Computed values

Co2Rh2NiAg (space group Amm2) by PBEsol → computed band gap 0.0 eV
Ga2Al4N3P3 (space group Cm) by HSE06 → computed band gap 1.1 eV
Hg3ZnS2Se2 (space group Cmm2), -1% uniaxial strain along [100] by LDA → computed band gap 0.0 eV
VPtGa (space group P6_3/mmc) by rMS-RPBEl (remark: not the ground state; doubtful) → computed band gap 0.0 eV